Simulation summary

1. MoSeTe in P-6m2: PBE+D3(BJ) hole effective mass (harmonic mean over directions) 0.785 mₑ, VRH shear modulus G 41.52 GPa, E_VRH 98.75 GPa, stiffness matrix element C11 161.3 GPa, stiffness matrix element C12 35.08 GPa
2. tetragonal AlSe4V in I-4, no. 82: DFT (PBE) (remark: doubtful: the gap is so narrow that the bands may be inverted) hole effective mass (harmonic mean over directions) 0.578 mₑ
3. GaN in P-6m2: rev-vdW-DF2 (remark: doubtful) hole effective mass (harmonic mean over directions) 1.808 mₑ; vs measured: GaN (phase not stated): hole mass = 0.6 m_e (4 K)
4. tetragonal BrCs3I2 in I4/mmm, no. 139: DFT (PBE) hole effective mass (harmonic mean over directions) 1.182 mₑ
5. Cd3Ga2SnO8 in Cm, +2% biaxial strain in the (100) plane, other dimensions held: DFT (PBE) (remark: doubtful) hole effective mass (harmonic mean over directions) 6.364 mₑ
6. Ba2ZrTiO6 in Amm2: DFT (PBEsol) (remark: doubtful) hole effective mass (harmonic mean over directions) 1.208 mₑ
7. ordered Sn0.5Ge0.5Se1.25S0.75, sheet, biaxially strained in plane by -1.2%: DFT (PBEsol) (remark: doubtful: the gap is so narrow that the bands may be inverted) hole effective mass (harmonic mean over directions) 0.339 mₑ
8. Sc3InGa2N6 in Cm, -0.75% biaxial strain in the (001) plane: DFT (PBEsol) (remark: doubtful) hole effective mass (harmonic mean over directions) 0.672 mₑ